According to N12, C<sub>8</sub>H<sub>18</sub>N<sub>4</sub>O<sub>6</sub> (space group P2<sub>1</sub>/c) (at 0.5 GPa) has an average electron effective mass of 4.96 m0.
According to hybrid DFT (HSE06), AcLaTl<sub>2</sub>Te<sub>3</sub>Se (space group C2/m) (+1% biaxial strain in the (001) plane) has an average electron effective mass of 0.66 m0.
At the DFT (r2SCAN) level, γ-Ge3N4 (space group Fd-3m) (-0.8% biaxial strain in the (110) plane) shows an average electron effective mass of 0.35 m0.
According to SCAN, Mg<sub>2</sub>HfGeO<sub>6</sub> (space group R3) (+3.6% uniaxial strain along [0001], other dimensions held) has an average electron effective mass of 0.45 m0.
At the r2SCAN+rVV10 level, GeH<sub>3</sub>BCl<sub>5</sub>NSi (space group P2<sub>1</sub>/m) shows an average electron effective mass of 2.38 m0.
At the DFT (r2SCAN) level, Si2CN4 (space group Aea2) (-4.5% biaxial strain in the (010) plane, other dimensions held) shows an average electron effective mass of 0.72 m0.
According to mBJ, Ga<sub>2</sub>AlP<sub>3</sub> (space group Cm) (+1% biaxial strain in the (010) plane) has an average electron effective mass of 0.33 m0.
At the DFT (r2SCAN) level, KSnH (space group P2<sub>1</sub>/m) shows an average electron effective mass of 0.16 m0.
According to r2SCAN-L, NaIF (space group I4/mmm) has an average electron effective mass of 0.62 m0.
According to DFT (r2SCAN), Ga<sub>2</sub>Al<sub>3</sub>BN<sub>6</sub> (space group R3) has an average electron effective mass of 0.29 m0.
According to DFT-LDA, Sn<sub>2</sub>Pb<sub>2</sub>SSe<sub>3</sub> (space group P3m1) (at 3 GPa) has an average electron effective mass of 0.18 m0.
At the HSE06+D3 level, C<sub>4</sub>H<sub>4</sub>N<sub>8</sub>O<sub>2</sub> (space group P2<sub>1</sub>/c) (+2.4% uniaxial strain along [001], other dimensions held) (remark: doubtful) shows an average electron effective mass of 4.88 m0.
According to MS2, Xe (space group Fm-3m) has an average electron effective mass of 0.47 m0.
At the DFT (PBEsol) level, MgHgCdSe<sub>3</sub> (space group P3m1) (on the lattice of MgHgCdS3) shows an average electron effective mass of 0.06 m0.
At the BLYP level, KCaPO<sub>4</sub> (space group P2<sub>1</sub>/c) shows an average electron effective mass of 0.55 m0.
At the OFR2 level, CIN (space group P4/nmm) (on the lattice of CBrN) shows an average electron effective mass of 1.19 m0.